- polar orthorhombic Hf₀.₅Zr₀.₅O₂(111) thin film (space group Pca2_1) with iridium (111) top and bottom electrodes shorted together, 6 cation planes thick, ordered alloy, fcc Ir strained to fit the film, abrupt single-domain model, polarization counted from cubic fluorite, with 1 O removed for each outermost cation at its top interface, at the top electrode: LDA on r2SCAN+rVV10 geometries (remark: the same calculation in r2SCAN+rVV10 missed its lab check; includes any change in the interface's bonding) change in electron barrier height on polarisation reversal (pointing away from the electrode minus towards it) 0.25 eV
- wurtzite Al₀.₆₇Sc₀.₃₃N(0001) film sandwiched between two Mo(110) electrodes under short-circuit boundary conditions, 8 cation planes thick, ordered alloy with zigzag chains of the rarer cation, bcc Mo strained to fit the film, single domain, with Ga in place of all the outermost cations at its top interface, at the top electrode: RPBE on r2SCAN+rVV10 geometries (remark: the same calculation in r2SCAN+rVV10 missed its lab check; an interface reacted; includes any change in the interface's bonding) change in electron barrier height on polarisation reversal (pointing away from the electrode minus towards it) -1.27 eV
- shorted metal-ferroelectric-metal structure of Pca2_1 Hf₀.₅Zr₀.₅O₂(001) with Mo(110) as top and bottom electrodes, 8 cation planes thick, ordered alloy, bcc Mo strained to fit the film, abrupt single-domain model, polarization counted from cubic fluorite, with 1 O removed for each outermost cation at its top interface, at the top electrode: r2SCAN+rVV10 (remark: this method missed its lab check; includes any change in the interface's bonding) change in electron barrier height on polarisation reversal (pointing away from the electrode minus towards it) 0.87 eV, effective electrode screening length (λ_eff) 0.079 Å
- hexagonal wurtzite Al₀.₆₇Sc₀.₃₃N(0001) slab between the Ti-terminated (111) surfaces of two TiN electrodes shorted together, 8 cation planes thick, ordered alloy with zigzag chains of the rarer cation, rock-salt TiN strained to fit the film, single domain, with Y in place of all the outermost cations at its top interface, at the bottom electrode: LDA on r2SCAN+rVV10 geometries (remark: the same calculation in r2SCAN+rVV10 missed its lab check; the electrode is strained by up to 5.6%; an interface reacted; carriers spilled into the film in r2SCAN+rVV10, so barriers and fields reflect a pinned band edge, not the interface; includes any change in the interface's bonding) change in electron barrier height on polarisation reversal (pointing away from the electrode minus towards it) -1.04 eV
- a shorted capacitor of polar (Pca21) Hf0.5Zr0.5O2 (001) between Ti-ended TiN(111) electrodes, 8 cation planes thick, ordered alloy, rock-salt TiN strained to fit the film, abrupt single-domain model, polarization counted from cubic fluorite, with 1 O removed for each outermost cation at its top interface, at the top electrode: PBEsol with a finer k-mesh on r2SCAN+rVV10 geometries (remark: the same calculation in r2SCAN+rVV10 missed its lab check; a band edge is near the Fermi level in r2SCAN+rVV10, so carriers may spill into the film; electrons in the film probably pin an interface's barrier; includes any change in the interface's bonding) change in electron barrier height on polarisation reversal (pointing away from the electrode minus towards it) 0.79 eV